Computed values

hexagonal Mo1 Se1 Te1 (space group P63mc) / PET-OMat-S+D3(BJ) (machine-learned potential) (remark: without LO-TO splitting) / highest phonon wavenumber at q = 0 (without LO–TO splitting) 324 1/cm
orthorhombic Co1 Mo1 Nb1 Ru1 (space group Pmmm) / PET-OMat-S (machine-learned potential) (remark: without LO-TO splitting) / highest phonon wavenumber at q = 0 (without LO–TO splitting) 256 1/cm